{"compound": "La6Sb2As3Te", "space_group": "C2/m", "system": "121Sb Mössbauer spectrum", "method": "r2SCAN+rVV10", "chemical isomer shift of antimony with respect to InSb [mm/s]": 1.06, "quadrupole coupling eQV_zz at the Sb site [mm/s]": -0.28, "principal EFG component Vzz at the Sb site [×10²¹ V/m²]": 0.65, "electric field gradient asymmetry η at the antimony nucleus": 0.22}
{"compound": "FeCuKS2", "space_group": "I-4m2, tetragonal", "method": "r²SCAN", "potassium 3p occupation number per atom": 6.0, "occupied K 3p band center relative to the valence band maximum [eV]": -15.27, "copper 3d occupation number per atom": 9.7, "occupied Cu 3d band center relative to the valence band maximum [eV]": -3.09, "iron 3d occupation number per atom": 6.5, "occupied Fe 3d band center relative to the valence band maximum [eV]": -3.31}
{"compound": "RuYGe2", "space_group": "Immm, orthorhombic", "method": "r²SCAN", "interband contribution to ε2 at 3 eV": 13, "interband contribution to ε2 at 5 eV": 10}
{"compound": "Au4Pt2Ca", "space_group": "I4/mmm, tetragonal", "method": "r²SCAN", "mean atoms-in-molecules (AIM) charge on Ca [e]": 1.50, "mean atoms-in-molecules (AIM) charge on Pt [e]": -0.21, "mean atoms-in-molecules (AIM) charge on Au [e]": -0.27}
{"compound": "TiZrBa2S6", "space_group": "R-3m, rhombohedral", "method": "r²SCAN", "barium 5p occupation number per atom": 6.0, "occupied Ba 5p band center relative to the valence band maximum [eV]": -12.95, "zirconium 4d occupation number per atom": 2.8, "titanium 3d occupation number per atom": 2.6, "sulfur 3p occupation number per atom": 4.9, "occupied S 3p band center relative to the valence band maximum [eV]": -2.44}
{"compound": "Ni4Pt5", "space_group": "I4/mmm", "method": "r²SCAN", "G [GPa]": 90.8, "E [GPa]": 241, "lateral contraction ratio ν": 0.33, "mass density [g/cm^3]": 16.5, "K [GPa]": 230, "A^U": 0.39}
{"compound": "Na2K4Si6O15", "space_group": "C2/c, monoclinic", "method": "r²SCAN", "mean atoms-in-molecules (AIM) charge on K [e]": 0.87, "mean atoms-in-molecules (AIM) charge on Na [e]": 0.89, "mean atoms-in-molecules (AIM) charge on Si [e]": 3.32, "mean atoms-in-molecules (AIM) charge on O [e]": -1.68}
{"compound": "Ni5Pu", "space_group": "P6/mmm, hexagonal", "method": "r²SCAN", "density of states at the Fermi energy including spin-orbit interaction [per eV per atom]": 1.02}